First-principles data

Calculations on strontium trisulfide [P-421m] with PET-OMat-S (machine-learned potential) yield a bulk modulus B0 of 39 GPa.
With vdW-DF2, we obtain for barium tin nitride (Ba3SnN) [Pm-3m] a bulk modulus B0 of 32 GPa.
Calculations on indium gallium aluminum phosphide (InGa2Al3P6) [P-4m2] with GFN1-xTB (tight binding) yield a bulk modulus B0 of 71 GPa.
Calculations on intermetallic MgTaRuIr [F-43m] with DFT-LDA yield a bulk modulus B0 of 248 GPa.
Calculations on ScYN2 [P4/nmm] with DFT-LDA yield a bulk modulus B0 of 196 GPa.
Calculations on B5N4As [Imm2] with PET-OMat-S (machine-learned potential) yield a bulk modulus B0 of 281 GPa.
With GGA-PBEsol, we obtain for gallium bismuth oxide (GaBiO4) [Cmmm] a bulk modulus B0 of 169 GPa.
Calculations on niobium nickel silicide (NbNi2Si2) [I4/mmm] with MACE-MPA-0 (machine-learned potential) yield a bulk modulus B0 of 183 GPa.